PBEsol predicts that IrGe2 (space group I4/mcm) has a formation energy of -0.22 eV per atom.

r2SCAN gives KNaCu2TeSe (space group C2/m) a formation energy of -0.70 eV per atom.

HSE06 gives Zr$_2$TiHfO$_8$ (space group Imm2, orthorhombic) a formation energy of -3.52 eV per atom.

LDA predicts that Zr2CrFe3 (space group R-3m) (remark: not the ground state; doubtful: it includes the strain energy of another functional's geometry) has a formation energy of -0.14 eV per atom.

LDA predicts that ordered Mg$_{0.5}$Zn$_{0.5}$Se (space group Pna2$_1$, orthorhombic) has a formation energy of -0.94 eV per atom.

r2SCAN gives Mn$_2$Fe$_4$Al$_3$Sn$_3$ (space group Imm2, orthorhombic) a formation energy of -0.03 eV per atom.

r2SCAN+D3(BJ) gives KH$_2$I (space group P2$_1$/m, monoclinic) a formation energy of -0.92 eV per atom.

r2SCAN predicts that Ni$_6$SnSb (space group P-6m2, hexagonal) has a formation energy of -0.11 eV per atom.

PET-OMat-S (machine-learned potential) predicts that Ag4SrSb2 (space group R-3m) has a formation energy of -0.31 eV per atom.

PET-OMat-S (machine-learned potential) gives ordered Ta$_{0.4}$Nb$_{0.6}$N (space group P-6m2, hexagonal) a formation energy of -1.17 eV per atom.

When Nb2C (β) is measured, the formation enthalpy is -195 kJ/mol, or -0.674 eV/atom (298.15 K). MACE-MPA-0 (machine-learned potential) predicts that Nb$_2$C (space group P-3m1, trigonal) has a formation energy of -0.53 eV per atom.

PBEsol gives ZnSb$_2$ (space group Immm, orthorhombic) a formation energy of 0.11 eV per atom.